DFT results

hydroxylated α-cristobalite SiO₂(101) (single silanols, 4.9 OH/nm²), band of the Hf-O stretch of OH bonded to Hf (one mode per cell) at the reacting site after the step Hf-O-H* + Hf(NMe2)4 → Hf-O-Hf(NMe2)3* + HNMe2 (earlier: HfCl4 binds at O-H and loses Cl as HCl, then H2O replaces the grafted group's Cl with OH, releasing HCl (three times)), in-plane cell area of 1.6 nm²; r2SCAN+rVV10 (remark: not checked against measurements; the product may have lower forms; less sure, as it couples to atoms that were held); IR band intensity per simulation cell (electric field along the surface normal): 0.5 km/mol